{"compound": "tetragonal Hf₂RhAu₃", "space_group": "P4mm", "method": "HISS", "calculated bandgap energy [eV]": 0.00}
{"compound": "tetragonal Sc₂ZrAlN", "space_group": "P4/mmm", "method": "DFT (PBEsol)", "c33 [GPa]": 289.6, "c44 [GPa]": 83.06, "intraband plasma frequency ω_p (isotropic average) [eV]": 3.759, "Drude plasma frequency for light polarized in the basal plane [eV]": 3.565, "intraband plasma energy for polarisation parallel to the c axis [eV]": 4.119, "ρ × λ (directional average) [10⁻¹⁶ Ω m²]": 15.48}
{"compound": "Sc2PtCuAl4", "space_group": "Amm2", "method": "PET-MAD-S 1.6 (machine-learned potential)", "G_VRH [GPa]": 62.29, "VRH Young's modulus [GPa]": 154.9, "Voigt-Reuss-Hill Poisson ratio ν_VRH": 0.244, "polycrystalline longitudinal sound velocity [km/s]": 5.708, "transverse sound velocity v_t of the polycrystalline aggregate [km/s]": 3.323, "Debye temperature Θ_D from the average sound velocity [K]": 428.6}
{"compound": "RbNa2CuS2", "space_group": "I4/mmm", "method": "DFT (r2SCAN)", "calculated minimum direct band gap [eV]": 2.730}
{"compound": "A15 Ti₃Ir", "method": "DFT (r2SCAN)", "electronic density of states near the Fermi level (within about 0.2 eV) [states/eV per atom]": 1.248}
{"compound": "hexagonal TiNbSiC", "space_group": "P6₃mc", "method": "r2SCAN+SOC", "formation enthalpy [eV/atom]": -0.77}
{"compound": "orthorhombic Pb₂ZnSSe₂", "space_group": "Imm2", "method": "r2SCAN+SOC", "formation enthalpy [eV/atom]": -0.61}
{"compound": "tetragonal TiRuNiAl", "space_group": "P4mm", "method": "MACE-MPA-0 (machine-learned potential)", "cell volume per atom [Å^3/atom]": 13.5}
{"compound": "D1a WNi₄", "method": "DFT (PBEsol)", "electronic density of states near the Fermi level (within about 0.4 eV) [states/eV per atom]": 1.007, "maximum zone-centre vibrational frequency of the computational cell [cm⁻¹]": 271.7}
{"compound": "hexagonal Hf₄AlSiC₂", "space_group": "P6̄m2", "method": "DFT (LDA)", "remark": "doubtful: it includes the strain energy of another functional's geometry", "formation enthalpy [eV/atom]": -0.79}
{"compound": "tetragonal LuRuZn₂", "space_group": "I4/mmm", "method": "PET-OMAD-S (machine-learned potential)", "bulk modulus B [GPa]": 133}
{"compound": "hexagonal SrHOI", "space_group": "P6₃mc", "method": "MACE-MPA-0 (machine-learned potential)", "cell volume per atom [Å^3/atom]": 23.4}
{"compound": "cubic ZrIrPdAl", "space_group": "F4̄3m", "method": "r2SCAN+D3(BJ)-ATM", "cell volume per atom [Å^3/atom]": 16.1}
{"compound": "trigonal Sr₂MgS₃", "space_group": "P3̄m1", "method": "DFT (r2SCAN)", "formation enthalpy [eV/atom]": -2.13}
{"compound": "tetragonal AuCu₂Zn", "space_group": "I4̄m2", "method": "TM", "cell volume per atom [Å^3/atom]": 13.3}
{"compound": "cubic NbRhPb", "space_group": "F4̄3m", "method": "SevenNet-l3i5+D3(BJ) (machine-learned potential)", "remark": "without LO-TO splitting", "maximum zone-center phonon frequency (no LO-TO splitting) [cm⁻¹]": 159}